{"formula": "GST124", "case": "2D slab", "xc": "GGA-PBE", "remark": "without LO-TO splitting", "top zone-centre optical mode [cm⁻¹]": 183}